SiH3(NEt2) adsorbed on bare monoclinic HfO2(-111), adsorbed without dissociation, 0.76/nm² by r²SCAN+rVV10 -> shortest bond from adsorbate N to surface Hf 2.52 Å, shortest bond from adsorbate H to surface Hf 2.05 Å, shortest bond from adsorbate Si to surface O 1.67 Å, largest change in Si-H bond length on adsorption 0.254 Å, largest change in Si-N bond length on adsorption 0.155 Å, largest change in C-N bond length on adsorption 0.037 Å
amorphous InGaO_x (In/Ga = 3/1), O atom (bonded to 4 In at 2.08 to 2.23 Å), melt-quench model no. 3, without defects by LAK on r²SCAN geometries (remark: such values missed their lab check; a learned potential made the glass) -> quadrupole coupling C_Q of ¹⁷O -2.16 MHz
MeOH adsorbed on α-cristobalite SiO2(101) with 2.4 OSiMe3 and 2.4 OH per nm², adsorbed without dissociation, 0.61/nm² by HSE06-D3//r²SCAN+rVV10 (remark: not checked against measurements; one of several forms of this termination) -> adsorption energy (negative if bound) -0.72 eV
first transition state in the aqueous cleavage of the Si-O bond of Si(OH)3-OGa(OH)2(H2O) (a cluster model of a silicate of Ga) by HF, 3 further explicit waters, etchant at 1 mol/L, associative path; at this point: Si-F forms by ωB97M-V/SMD//B3LYP-D4 -> Si-O Wiberg bond order (bond to the leaving group) 0.78, intrinsic atomic orbital charge on the central Si 1.89 e, intrinsic atomic orbital charge on the leaving O -1.02 e, Si-F Wiberg bond order (forming bond) 0.26
bare C54 TiSi2(001) surface, reaction HfCl4 → HfCl3* + Cl* at a full inhibitor layer of trimethoxy(propyl)silane (bound by Si(nPr)(OMe)3 → SiC5H13O2* + CH3O*; 1.3 per nm²), 1.57 nm² surface unit cell, gas-phase pressure of 10 Pa by transition-state theory on optB88-vdW//r²SCAN+rVV10 (remark: not checked against measurements; from a constrained structure, not a true saddle; the inhibitors move aside, over an unknown barrier; the slab has a lower form; with estimated vibrations) -> log10 of the reverse rate constant in s⁻¹ (250 °C) 9.6, log10 of the reaction probability per collision (250 °C) 0.0
W (wolfram) [Im-3m, cubic], He bound to a monovacancy, p(He) = 1 bar, vacancies in thermal equilibrium, compound formation neglected by r2SCAN (remark: not checked against measurements) -> log10 of the solubility in He atoms per host atom (100 °C) -77.2, log10 of the solubility in He atoms per host atom (400 °C) -45.6, log10 of the solubility in He atoms per host atom (800 °C) -30.9
gaseous WO(OMe)⁺, triplet, cation of: methoxooxotungsten by PBE0-D3(BJ)//ωB97X-D3(BJ) (remark: the singlet is spin-contaminated, so the true gap may differ much; a ground state's spin is unsure) -> electronic energy of the singlet relative to the triplet 0.17 eV
interstitial hydrogen in amorphous InGaZnO4 quenched at 3 K/ps, averaged over sites, Fermi level at E_C, chemical potential from ½H2 by DD-PBE0 (remark: a learned potential made the glass; not checked against measurements) -> formation energy (charge +1) -0.30 eV, formation energy (charge -1, counting only the hydride at -1) 0.77 eV
I atom loss from gaseous AlHI to form AlH by r²SCAN-D4//ωB97X-D3(BJ) (remark: not checked against measurements) -> bond dissociation energy at 0 K 2.56 eV
Cu [Fm-3m], solute W on the (100) surface, unreconstructed, with the step along [011], on the vicinal (9 -1 1) surface with terraces 11.4 Å wide, one W per 7.6 Å of step, with W in place of a step-edge Cu atom by PBEsol -> magnetic moment of W 1.0 μB
pristine Ru(0001), F atom (bonded to C; F-C 1.35 Å; one of 2 alike) of intact adsorbed hexafluorobutadiene, θ = 0.99 nm⁻² by PBEsol ΔSCF on r²SCAN+rVV10 geometries (remark: not checked against measurements) -> core-level F 1s binding-energy shift (relative to F bonded to C in gaseous C4F6, 1.31 Å from its heavy neighbour, after adding the adsorbate-free surface's work function) -3.61 eV
gas-phase ion-pair formation e⁻ + PdCp(allyl) → PdCp⁺ + allyl⁻ + e⁻ by PBE0-D3(BJ)//ωB97X-D3(BJ) (remark: not checked against measurements) -> thermochemical threshold energy at 0 K 9.35 eV
CH3CHCHC* → CH2CHCHC* + H* on Al/Sc-terminated Al3Sc(111) by harmonic transition-state theory on rev-vdW-DF2 (remark: this method missed its lab check on barriers) -> log10 of the forward rate constant in s⁻¹ (200 °C) 5.1, log10 of the forward rate constant in s⁻¹ (300 °C) 6.3, log10 of the forward rate constant in s⁻¹ (400 °C) 7.2, log10 of the backward rate constant in s⁻¹ (300 °C, per site at unit coverages) 5.1
monoclinic P21/c HfO2 doped with 6.25% Ce on the cation sites, lattice-matched to the polar phase's (111) plane under +1% biaxial strain, own minimum-energy orientation, cation disorder from a single Hf30Ce2O64 SQS by r²SCAN+rVV10 (remark: not checked against measurements; the monoclinic phase is strongly distorted) -> mean static permittivity (at fixed strain) 36.0, static permittivity normal to the film (at fixed strain, with its long axis at about 55° to the film's normal, its twofold axis at about 55° to the film's normal and the normal within its acute angle) 24.5, mean optical permittivity 4.69, lowest principal static permittivity (at fixed strain) 17.0, middle principal static permittivity (at fixed strain) 25.6, highest principal static permittivity (at fixed strain) 65.4
amorphous Al2O3 surface at a coverage of 7.2 F atoms per nm², surface Al atom (bonded to 4 O and F, and to O of the adsorbate; 1.7 Å below the adsorbate-free surface's top heavy atom) beside intact adsorbed acetic acid, θ = 0.90 nm⁻² by r²SCAN ΔSCF on r²SCAN+rVV10 geometries (remark: its lab check passed, but had no case like this; one small patch, and a learned potential made the glass; the surface is metastable, as it has a lower form) -> core-level Al 2p3/2 binding-energy shift (relative to the substrate's own line) 0.71 eV, initial-state part of the Al 2p3/2 shift (relative to the substrate's own line) 0.55 eV, final-state (screening) part of the Al 2p3/2 shift (relative to the substrate's own line) 0.16 eV
amorphous Si3N4 with 4.3 NH2 and 4.3 NH per nm², carrying the product of N-H* + MoF6 → N-MoF5* + HF, H2 adsorbed, 1.16 nm² cell by transition-state theory on rev-vdW-DF2//r²SCAN+rVV10 (remark: not checked against measurements; one patch of a glass that a learned potential made; the precursor's own reaction is doubtful; the slab has a lower form) -> log10 of the rate constant of molecular desorption in s⁻¹ (150 °C) 12.6, log10 of the rate constant of molecular desorption in s⁻¹ (250 °C) 12.6, log10 of the rate constant of molecular desorption in s⁻¹ (350 °C) 12.6, log10 of the rate constant of molecular desorption in s⁻¹ (450 °C) 12.6